Crystal & Space group & Method & Shear modulus G [GPa] & Modulus of elasticity in tension [GPa] & Poisson's ratio ν & Crystal density [g/cm³] & Bulk modulus [GPa] & Universal anisotropy factor AU \\
\hline
Ti3Fe8Pt & P3m1 & r²SCAN & 78.7 & 202 & 0.28 & 8.27 & 154 & 0.24 \\